BEEF-vdW on rescaled rev-vdW-DF2 geometries predicts that atomic B on the Al-terminated γ-TiAl(110) surface (indices of the four-atom cell, 1.5 B atoms/nm², most stable site) (remark: the same calculation in rev-vdW-DF2 missed its lab check on pure metals) has an adsorption energy of B relative to gas-phase BH3 − 3/2 H2 (negative = exothermic) of -0.20 eV.

r2SCAN+rVV10 gives one O2 molecule on free-standing monolayer 1H-MoS2 with a vacancy of one Mo and three of its S neighbours (cut from the upper face) (remark: r2SCAN+rVV10 missed its lab check on the few such cases measured; the defect has reconstructed, with an atom moved to another site; the molecule can also react with the sheet) a physisorption adsorption energy at the upper-surface minimum, negative if favorable of -0.173 eV.

HSE06-D3(BJ) on r2SCAN+rVV10 geometries gives one NH3 molecule on free-standing monolayer h-BN with a 13-atom hole (the three rings about one B) whose 9 rim atoms each carry one H (remark: r2SCAN+rVV10 missed its lab check on the few such cases measured) a physisorption energy (negative if bound) of -0.310 eV.

ωB97M-V//r2SCAN+rVV10 predicts that the reaction InCH3(g) → InCH3* (adsorption of a growth species) on clean (11-20) surface of InN (A = 1.40 nm² per surface cell) (remark: not checked against measurements) has an E_ads (negative for exothermic adsorption) of -2.40 eV.